1. Rb2P3 [Fmmm], neutral H_i, 30 atoms/cell: DD-r2SCANH calculated largest energy gap near the Fermi level 1.471 eV, calculated HOMO-LUMO gap 1.471 eV, total spin magnetic moment of the cell 1 Bohr magnetons, maximum local spin moment 0.150 Bohr magnetons
2. ZnAu4Sr2Ge3 [P-4m2], neutral C_i, relative to the pure elements, supercell of 30 atoms: r2SCAN+D3(BJ)-ATM (remark: doubtful: it includes the strain energy of another functional's geometry) formation energy 3.08 eV
3. RuScK2O6 [Fm-3m], Lu_Sc, 1 out of 4: AM05 DOS within ~0.4 eV of EF 0.403 states/eV per atom
4. NiTaSi [P-62m]: SevenNet-l3i5 (machine-learned potential) min. optical phonon freq. at Γ (imag. as negative) 76.36 cm^-1
5. Ga2CoTi6 [P-62m], neutral V_Ti (13-fold site), relative to the pure elements, supercell of 27 atoms: PET-OMat-S (machine-learned potential) formation energy 2.51 eV
6. CuIr2Sc3 [P4/mmm]: HSE03+SOC DOS within ~0.2 eV of EF 0.382 states/eV per atom
7. Ge6Si5C [Pm]: DFT (r2SCAN) lattice parameter a 6.612 angstrom, b-axis length 3.820 angstrom, unit cell dimension c 9.340 angstrom
8. Pt4V [I4/m], (110) slab, t_film = 13.0 Å: r2SCAN+SOC workfunction 5.08 eV
9. tetragonal Heusler SnRh2Fe, neutral Fe_Sn, relative to the pure elements, supercell of 32 atoms: DFT (PBEsol) formation energy 1.31 eV
10. TiZr5N6 [C2/m], neutral Ti_Zr (site 3 of 3), relative to the pure elements, supercell of 36 atoms: DFT (r2SCAN) formation energy 0.28 eV
11. Al7P2As5 [I-4m2]: hybrid DFT (HSE06) lattice parameter a 3.977 angstrom, unit cell dimension c 39.32 angstrom
12. Mo3V5 [P4/mmm], (110) slab, t_film = 10.7 Å: HISS calculated electronic band gap 0.00 eV